Simulation summary

* the reaction CHCHCHCHCH* → CHCHCHCCH* + H* on Co/Si-terminated CoSi(100): optB88-vdW//rev-vdW-DF2 (remark: the same calculation in rev-vdW-DF2 missed its lab check) forward activation barrier from the adsorbed reactant 0.91 eV
* reaction Mo(C6H6)* → Mo(cyclo[CCHCHCHCHCH])* + H* on Mo(111): optB88-vdW//rev-vdW-DF2 (remark: the same calculation in rev-vdW-DF2 missed its lab check) forward activation barrier from the adsorbed reactant 0.94 eV
* CH2C(C)CH(a) → CH2CCH(a) + C(a) on the ruthenium (10-11) surface: optB88-vdW//rev-vdW-DF2 (remark: the same calculation in rev-vdW-DF2 missed its lab check) forward activation barrier from the adsorbed reactant 1.20 eV
* the reaction CH3NH2* → CH3* + NH2* on Al-terminated Al3Ti(110): rev-vdW-DF2 (remark: this method missed its lab check) forward activation barrier from the adsorbed reactant 1.94 eV, transition-state energy referenced to the vapour-phase reactant 0.90 eV
* elementary step CH2CC(ad) → CH2(ad) + C2(ad) on ε-TaN(10-11) terminated by N atoms: optB88-vdW//rev-vdW-DF2 (remark: the same calculation in rev-vdW-DF2 missed its lab check) forward activation barrier from the adsorbed reactant 1.40 eV
* elementary step CHNH* + * → HCN* + H* on Mo3Si(110) with Si termination: RPBE//rev-vdW-DF2 forward activation barrier from the adsorbed reactant 1.39 eV
* reaction SiCl2I* → SiClI* + Cl* on Si-terminated ZrSi2(021) (axes c < a < b): r2SCAN+rVV10//rev-vdW-DF2 (remark: the same calculation in rev-vdW-DF2 missed its lab check; the barrier may be too low, as DFT didn't follow the whole path) forward activation barrier from the adsorbed reactant 0.43 eV
* PH2(ads) → PH(ads) + H(ads) on NiSi(111) with mixed Ni/Si termination: r2SCAN+rVV10//rev-vdW-DF2 (remark: the same calculation in rev-vdW-DF2 missed its lab check; the surface itself rearranges) forward activation barrier from the adsorbed reactant 0.23 eV